Simulation summary

β-Si3N4(0001) with 6.0 NH2 and 6.0 NH per nm², N atom (in Cl3H3MoN2; bonded to H, N and Mo) of the adsorbed product of the step N-MoCl4* + N2H4 → N-MoCl3(NHNH2)* + HCl (earlier: MoCl5 binds at N-H and loses Cl as HCl), coverage 0.67 per nm² by r2SCAN+rVV10 (remark: the product may have lower forms) => nitrogen–hydrogen bond length 1.01 Å, nitrogen–nitrogen bond length 1.42 Å, nitrogen–molybdenum bond length 1.95 Å, height along the surface normal, measured from the adsorbate-free slab's topmost heavy atom 2.4 Å
gaseous TaCl2(OEt), name: dichloro(ethoxo)tantalum by B2GP-PLYP-D3(BJ)//ωB97X-D3(BJ) (remark: not checked against measurements) => vertical ionisation energy (VIE) 6.80 eV, adiabatic ionization energy (AIE) 6.69 eV, vertical electron affinity 0.55 eV, adiabatic electron affinity 0.77 eV, E(neutral) − E(anion) at the anion's equilibrium geometry 1.12 eV
amorphous InZnO_x (In/Zn = 1/3), O atom (neighbours Zn at 1.87 Å (which has 3 O), Zn at 2.06 Å (5 O), In at 2.09 Å (5 O), Zn at 2.13 Å (5 O); 2.45 Å from the defect) at an O vacancy (charge +2; the missing O was bonded to 1 In and 3 Zn; nearest metals Zn at 2.0 Å, Zn at 2.3 Å, In at 2.6 Å, Zn at 2.7 Å and Zn at 3.3 Å) by HSE06 on r2SCAN geometries (remark: such values missed their lab check; a learned potential made the glass; the sign means little, as η is near 1) => NQCC C_Q for ¹⁷O -2.53 MHz, electric field gradient asymmetry parameter 0.86
B3 aluminum antimonide, Cr_i center by r2SCAN+rVV10 with HSE06 band edges (remark: a lower state may be missing; the guest may have taken a host atom's site) => zero-phonon transition energy for hole capture by the q = -1 defect 1.52 eV, dFC (hole capture, initial charge state -1) 0.40 eV, luminescence band width at 300 K for capture of a hole by the defect with charge -1 0.34 eV
gaseous SnH2(PMe3) by PBE0-D3(BJ) => molecular dipole 5.34 D, energy of the highest occupied molecular orbital -5.52 eV, computed H-L gap 5.00 eV, ZPE 330.2 kJ mol⁻¹, standard absolute molar entropy, 298 K 409 J/(mol K), harmonic frequency of the mode with the highest IR intensity 1666 cm^-1
amorphous In-Ga-Zn oxide (In:Ga:Zn = 5:1:6), O atom (neighbours In at 2.14 Å (which has 5 O), In at 2.14 Å (5 O), In at 2.20 Å (5 O), Zn at 2.33 Å (4 O); 2.58 Å from the defect) at an O vacancy holding two H (charge 0; as two H on metals; the missing O was bonded to 3 In; nearest metals In at 2.0 Å, In at 2.4 Å, In at 2.5 Å, In at 2.6 Å and In at 3.1 Å) by HSE06 on r2SCAN geometries (remark: such values missed their lab check; a learned potential made the glass; includes a lasting rearrangement of the glass) => NQCC C_Q for ¹⁷O -2.47 MHz, electric field gradient asymmetry parameter 0.18
the gas-phase dissociation CF2ICF2I → CF2ICF2 + I, parent molecule: tetrafluoro-1,2-diiodoethane by PBE0-D3(BJ)//ωB97X-D3(BJ) (remark: not checked against measurements) => dissociation energy at 0 K 2.06 eV
hydrogen-covered germanium (111) surface, reaction SnH4(g) + H* → SnH3* + H2(g) (exchange with a surface group; the two bonds swap partners) at a surface Ge atom, 1.25 nm² surface cell by rev-vdW-DF2//r2SCAN+rVV10 (remark: not checked against measurements; other bonds change too; the product isn't quite the equation's) => E_rxn (separated products vs. separated reactants) 0.14 eV, E_rxn with the gaseous product still adsorbed, relative to the separated reactants 0.11 eV, product desorption energy 0.04 eV
gas-phase silylation Ru(EtCp)(dmpd) + SiH4 → Ru(SiH3)(dmpd) + EtCpH, EtCpH: 1-ethylcyclopentadiene, dmpd: 2,4-dimethylpentadienyl by PBE0-D3(BJ)//ωB97X-D3(BJ) (remark: not checked against measurements) => molar reaction enthalpy ΔrH at T = 298 K 254.1 kJ mol⁻¹
clean C54 TiSi2(001) surface, surface Ti atom (bonded to 7 Si, and to F and 2 C of the adsorbate; 0.2 Å above the adsorbate-free surface's top heavy atom) beside reacted hexafluorobutadiene (split into C4F3 (on Si and Ti) and 3 × F (on Ti)), surface concentration Γ = 0.64 nm⁻² by r2SCAN+rVV10 (remark: the thin slab distorts; the surface is metastable, as it has a lower form; other products may be lower) => min. Ti-Si bond distance 2.67 Å, longest Ti–Si bond length 2.91 Å, bond length between surface Ti and adsorbate F 1.83 Å, length of the shortest titanium–carbon bond to the adsorbate 2.40 Å, max. Ti-C bond length (substrate-adsorbate) 2.52 Å
rock salt AlN with Zn on 33.3% of the cation sites and V on 16.7% of the cation sites, stress-free, one quasi-random Al24Zn16V8N48 cell by HSE06 on r2SCAN+rVV10 geometries (remark: the same calculation in r2SCAN+rVV10 missed its lab check) => E − Ewz 351.6 meV per formula unit
hydroxylated m-HfO2(-111) with terminal and bridging OH coverages of 2.3 and 2.3 nm⁻², Ti atom (in C9H21O3Ti; bonded to 3 O, and to 2 O of the surface) of the adsorbed product of the step O-H* + Ti(OiPr)4 → O-Ti(OiPr)3* + iPrOH, surface concentration Γ = 0.76 nm⁻² by PBEsol ΔSCF on r2SCAN+rVV10 geometries (remark: not checked against measurements; the product may have lower forms; less sure for a transition metal in a compound) => core-level Ti 2p3/2 binding-energy shift (relative to Ti bonded to 4 O in gaseous Ti(OiPr)4) 0.11 eV